Simulation summary

We ran HISS on Zr₂PbGeS₆Se₂ (space group Cm) (under biaxial strain of -0.5% in the (100) plane) and found that its calculated min. direct gap is 1.526 eV.
We ran GW (G0W0 from r2SCAN) on CdAgGaSe2S (space group P1) and found that its calculated min. direct gap is 1.052 eV.